{"formula": "Ba2InAlO5", "sg": "P63/mmc, no. 194", "case": "Ba hopping between interstitial positions, ion charge: 2, path: the easiest", "xc": "r2SCAN on a learned potential's paths", "migration energy [eV]": 0.55}
{"formula": "Sc5Si3", "sg": "P63/mcm, no. 193", "case": "Mn as a dilute alloying solute", "xc": "r2SCAN meta-GGA", "remark": "it replaces Si", "enthalpy of dissolution per solute atom at saturation [eV]": 0.67, "relaxation volume ΔV_rel [Å³ per solute atom]": 4.1, "magnetic moment of the solute atom [Bohr magnetons]": 3.5}
{"formula": "Pt2PdSn(001) surface", "sg": "P4/mmm, no. 123", "case": "terminated by half a plane of PdSn, with 2 Pt beneath", "xc": "r2SCAN meta-GGA", "isotropic surface stress f (tensile positive) [N/m]": 1.5}
{"formula": "MgZnSe2", "sg": "P3m1, no. 156", "case": "Zn_Se center, crystallographic site 1a located at 0, 0, 0.62", "xc": "r2SCAN+rVV10 with HSE06 band edges", "remark": "further charges may be stable", "full width at half maximum of the emission band at 300 K for hole capture at charge +1 [eV]": 0.43}
{"formula": "SnSbSe3", "sg": "P21/m", "case": "(10-1) surface, ending in Se over Sb, Se, Se, Sn and Se", "xc": "r2SCAN+rVV10", "WF [eV]": 5.4}
{"formula": "NdAg2Ge2", "sg": "I4/mmm", "case": "(101) surface, ending in Nd over Ag", "xc": "r2SCAN meta-GGA", "WF [eV]": 2.4}
{"formula": "Ag2CdGeO4(301) surface", "sg": "I-4, no. 82", "case": "terminated by half a plane of O, with Ag, O and Cd beneath", "xc": "r2SCAN meta-GGA", "WF [eV]": 4.7}
{"formula": "SrMgZnF6", "sg": "P-31c, no. 163", "case": "Er_Sr center", "xc": "r2SCAN with HSE06 band edges", "number of unpaired non-4f electrons (q = +1)": 0.00, "number of unpaired non-4f electrons (q = 0)": 1, "number of unpaired non-4f electrons (q = -1)": 0.00}